crystal & symmetry & case & method & remark & E$_f$ [eV] \\
\hline
GeBi2Te4 & R-3m & neutral Bi-on-Te antisite (3-fold site), 28-atom cell, from the pure elements & r2SCAN+rVV10 & doubtful: it includes the strain energy of another functional's geometry & 0.8 \\